Simulation summary

Q: What does rev-vdW-DF2 give for a 5-layer stack of BN in Ab Bc Ca Ab Ba stacking (stacking listed bottom to top, anions in uppercase) (remark: not checked against measurements; this method probably binds layers somewhat too strongly)?
A: The interlayer binding energy per interface is 21.25 meV Å⁻².

Q: What does rev-vdW-DF2 give for a 5-layer WSe2 stack with stacking sequence AbA BaB CbC BcB CbC from bottom to top (stacking listed bottom to top, anions in uppercase) (remark: not checked against measurements; sensitive to the choice of valence shells)?
A: The interlayer binding energy per interface is 22.95 meV Å⁻².

Task: estimate the optB86b-vdW result for monolayer HfSe2 on a polar monolayer of α-In2Se3-type In2Te3 (2×2 on √3×√3 cells, rotated by 30°, the polar layer strained to fit, the polar layer's dipole away from HfSe2, which lies on its sixfold side) (remark: not checked against measurements; sensitive to the choice of valence shells).
Answer: interlayer binding energy E_b 17.60 meV Å⁻² and distance from the top atomic plane of the lower layer to the bottom atomic plane of the upper layer 3.390 angstrom

Q: What does rev-vdW-DF2 give for a 4-monolayer-thick WS2 film with AbA BcB CaC BcB stacking order (stacking listed bottom to top, anions in uppercase) (remark: not checked against measurements; this method probably binds layers somewhat too strongly)?
A: The interlayer binding energy per interface is 22.51 meV Å⁻².

Task: estimate the rev-vdW-DF2 result for 4L GaS (AbbA BccB CbbC AccA stacking) (stacking listed bottom to top, anions in uppercase) (remark: not checked against measurements; this method probably binds layers somewhat too strongly).
Answer: interlayer binding energy per interface 15.85 meV Å⁻²

Task: estimate the DFT (LDA) result for a 5-layer stack of H-MoTe2 in AbA CaC BcB CaC AbA stacking (stacking listed bottom to top, anions in uppercase) (remark: not checked against measurements; the LDA lacks long-range dispersion).
Answer: interlayer binding energy per interface 13.63 meV Å⁻²

Task: estimate the rev-vdW-DF2 result for a stack of MoS2, MoS2 and WS2 (bottom to top) in AbA BcB CbC stacking (sites labeled bottom to top, uppercase for anions and lowercase for cations, strained to the same lattice parameter) (remark: not checked against measurements; this method probably binds layers somewhat too strongly).
Answer: interlayer binding energy per interface 22.72 meV Å⁻²

Task: estimate the rev-vdW-DF2 result for 1L-MoS2 on polar 1L-CuInP2S6 (2×2/1×1 interface, polar sheet strained to commensurability, its P toward MoS2, Cu-side contact) (remark: not checked against measurements; this method probably binds layers somewhat too strongly).
Answer: interlayer binding energy E_b 18.08 meV Å⁻²

Task: estimate the optB86b-vdW result for a 3-layer stack of α-In2Se3-type Ga2Se3 (fourfold side down) in AbBcA BcCaB CaAbC stacking (stacking listed bottom to top, anions in uppercase) (remark: not checked against measurements; rough, as the gap is nearly or fully closed; sensitive to the choice of valence shells).
Answer: interlayer binding energy per interface 20.89 meV Å⁻²

Q: What does rev-vdW-DF2 give for a parallel bilayer of GaSe-type AlSe on HfSe2 sliding from AbC AbbA to AbC BccB stacking (sites labeled bottom to top, uppercase for anions and lowercase for cations, strained to the same lattice parameter) (remark: not checked against measurements; sensitive to the choice of valence shells)?
A: The interlayer binding energy (in AbC AbbA stacking) is 18.21 meV/Å², the sliding energy barrier per cell from AbC AbbA stacking is 23.66 meV per unit cell, the ΔE_slide/A out of AbC AbbA stacking is 1.948 meV Å⁻², the sliding barrier height leaving AbC BccB stacking is 6.59 meV per unit cell and the peak interlayer shear stress (out of AbC AbbA stacking) is 394 MPa.

Task: estimate the r2SCAN+rVV10 result for the HfSSe-on-HfSe2 bilayer, with the HfSSe layer ordered Se-Hf-S upward, going from AbC AcB to AbC BaC stacking by sliding (sites labeled bottom to top, uppercase for anions and lowercase for cations, strained to the same lattice parameter) (remark: not checked against measurements).
Answer: binding energy between the layers in the AbC AcB stacking 16.67 meV Å⁻², E_b for sliding out of AbC AcB stacking 13.69 meV per unit cell, areal energy barrier to sliding, leaving the AbC AcB stacking configuration 1.145 meV Å⁻², E_b for sliding out of AbC BaC stacking 12.11 meV per unit cell and peak interlayer shear stress out of AbC AcB stacking 264 MPa

Q: What does rev-vdW-DF2 give for a parallel bilayer of CdI2-type ZnCl2 sliding from AbC AbC to AbC BcA stacking (sites lettered from the bottom, anions in capitals) (remark: not checked against measurements; this method probably binds layers somewhat too strongly)?
A: The interlayer binding energy for AbC AbC stacking is 13.12 meV Å⁻², the interlayer slip barrier from AbC AbC stacking is 10.02 meV per unit cell, the sliding energy barrier per unit area, starting from AbC AbC stacking is 0.918 meV Å⁻² and the E_b for sliding from AbC BcA stacking is 8.88 meV per unit cell.

Q: What does DFT (LDA) give for the AcBbA BcCaB → AcBbA CaAbC slide of an α-In2Se3-type Ga2Te3 bilayer, upper layer fourfold side down, lower fourfold side up (stacking listed bottom to top, anions in uppercase) (remark: not checked against measurements; rough, as the gap is nearly or fully closed; a layer's own planes slip at some shifts, so it may keep its form only by symmetry; the LDA lacks long-range dispersion)?
A: The interlayer binding energy E_b is 10.76 meV Å⁻².

Task: estimate the optB86b-vdW result for 4-layer InSe in the AbbA-BccB-AbbA-BaaB stacking order (stacking listed bottom to top, anions in uppercase) (remark: not checked against measurements; sensitive to the choice of valence shells).
Answer: interlayer binding energy per interface 18.72 meV Å⁻²

Q: What does DFT (LDA) give for a bilayer of α-In2Se3-type In2S3 (fourfold side down) on α-In2Se3-type In2S3 (fourfold side up) sliding from AcBbA BcCaB to AcBbA CaAbC stacking (at -4% biaxial strain, sites lettered from the bottom, anions in capitals) (remark: not checked against measurements; a layer's own planes slip at some shifts, so it may keep its form only by symmetry; the LDA lacks long-range dispersion)?
A: The interlayer binding energy E_b is 8.88 meV Å⁻².

Q: What does r2SCAN+rVV10 give for a bilayer of MoSiGeN4 (N-Si-N-Mo-N-Ge-N from the bottom) on MoSi2N4 sliding from AbBcBbA BcCaCcB to AbBcBbA CaAbAaC stacking (sites labeled bottom to top, uppercase for anions and lowercase for cations, strained to the same lattice parameter) (remark: not checked against measurements)?
A: The interlayer binding energy (in AbBcBbA BcCaCcB stacking) is 26.55 meV/Å², the sliding barrier (out of AbBcBbA BcCaCcB stacking) is 13.33 meV per unit cell, the sliding barrier per area (out of AbBcBbA BcCaCcB stacking) is 1.811 meV/Å², the sliding barrier (out of AbBcBbA CaAbAaC stacking) is 13.33 meV per unit cell and the peak interlayer shear stress (out of AbBcBbA BcCaCcB stacking) is 545 MPa.

Q: What does rev-vdW-DF2 give for a 6-layer stack of MoS2 in AbA BcB AbA BcB AbA BcB stacking (sites lettered from the bottom, anions in capitals) (remark: not checked against measurements; this method probably binds layers somewhat too strongly)?
A: The interlayer binding energy per interface is 22.66 meV Å⁻².

Task: estimate the DFT (LDA) result for a bilayer of BiTeCl (Cl-Bi-Te from the bottom) on BiTeCl (Te-Bi-Cl from the bottom) sliding from AbC AbC to AbC BcA stacking (stacking listed bottom to top, anions in uppercase) (remark: not checked against measurements; the LDA lacks long-range dispersion).
Answer: interlayer binding energy (in AbC BcA stacking) 8.43 meV/Å²

Task: estimate the rev-vdW-DF2 result for an antiparallel bilayer of GaSe-type AlSe on ZrS2 sliding from AbC AccA to AbC BaaB stacking (sites labeled bottom to top, uppercase for anions and lowercase for cations, strained to the same lattice parameter) (remark: not checked against measurements; sensitive to the choice of valence shells).
Answer: interlayer binding energy (in AbC AccA stacking) 17.89 meV/Å², sliding barrier out of AbC AccA stacking 20.83 meV per unit cell, sliding barrier normalized by interface area, starting from AbC AccA stacking 1.751 meV Å⁻², sliding barrier out of AbC BaaB stacking 5.85 meV per unit cell and peak shear stress between the layers when sliding away from AbC AccA stacking 345 MPa

Q: What does rev-vdW-DF2 give for a bilayer of GaSe-type GaInS2 (S-In-Ga-S from the bottom) on HfSe2 sliding from AbC AbbA to AbC BccB stacking (sites lettered from the bottom, anions in capitals, strained to a common lattice) (remark: not checked against measurements; sensitive to the choice of valence shells)?
A: The interlayer binding energy (in AbC AbbA stacking) is 18.00 meV/Å², the sliding energy barrier per cell from AbC AbbA stacking is 23.38 meV per unit cell, the ΔE_slide/A out of AbC AbbA stacking is 1.936 meV Å⁻², the sliding barrier height leaving AbC BccB stacking is 7.35 meV per unit cell and the peak interlayer shear stress (out of AbC AbbA stacking) is 403 MPa.

Q: What does DFT (LDA) give for a bilayer of GaSe-type GaInS2 (S-Ga-In-S from the bottom) on GaSe-type GaInS2 (S-In-Ga-S from the bottom) sliding from AbbA BaaB to AbbA CbbC stacking (stacking listed bottom to top, anions in uppercase) (remark: not checked against measurements; the LDA lacks long-range dispersion)?
A: The interlayer binding energy (in AbbA CbbC stacking) is 9.16 meV/Å².